PBEsol gives AlMn (space group No. 123) (remark: not the ground state) a net spin moment of 0.00 Bohr magnetons per atom.
HSEsol predicts that Hf2S10SnV2 (space group No. 164) has a net spin moment of 0.13 Bohr magnetons per atom.
LDA+U predicts that cuprous hexafluoroantimonate (CuSbF6) (space group No. 148) has a net spin moment of 0.00 Bohr magnetons per atom.
rev-vdW-DF2 predicts that Fe3In (space group No. 194) (moments aligned in the same direction) has a net spin moment of 1.66 Bohr magnetons per atom.
r2SCAN gives Fe4Ir3Ni (space group No. 139) (remark: not the ground state) a net spin moment of 1.58 Bohr magnetons per atom.
In experiments on Fe3Si (Fm-3m), the saturation moment per atom is 1.21 μB (D0_3 (AlFe3 type), 6.5 K). HSE06 gives D03 triiron silicide a net spin moment of 2.04 Bohr magnetons per atom.
r2SCAN gives MoCo5Al2 (space group R-3m) (remark: doubtful) a net spin moment of 1.02 Bohr magnetons per atom.
r2SCAN gives Co4FePd2Pt3 (space group No. 25) (under 15 GPa) a net spin moment of 1.28 Bohr magnetons per atom.
r2SCAN+rVV10 predicts that Cu2F8InNi (space group No. 65) (remark: doubtful: the cells may be in different spin or electronic states, so their differences needn't come from the stated change) has a net spin moment of 0.25 Bohr magnetons per atom.
PBEsol predicts that Co4Zn (space group No. 87) (120° spin spiral) has a net spin moment of 0.00 Bohr magnetons per atom.
BEEF-vdW gives Co5Ir2 (space group No. 12) a net spin moment of 0.99 Bohr magnetons per atom.
HSE03 gives Fe3Mn3Ni2Pt2 (space group No. 99) a net spin moment of 2.29 Bohr magnetons per atom.
MS-PBEl gives CoIn2Sn (space group No. 194) a net spin moment of 0.26 Bohr magnetons per atom.
r2SCAN predicts that CoGaNi2O6 (space group No. 146) ((0001) biaxial strain, ε = +3%) has a net spin moment of 0.20 Bohr magnetons per atom.
PBEsol predicts that B4Fe2Mo (space group No. 71) ((001) biaxial strain, ε = -2%) has a net spin moment of 0.20 Bohr magnetons per atom.
PBEsol predicts that Cs2LiCrH6 (space group P-3m1) (on the lattice of Rb2LiCrH6) has a net spin moment of 0.30 Bohr magnetons per atom.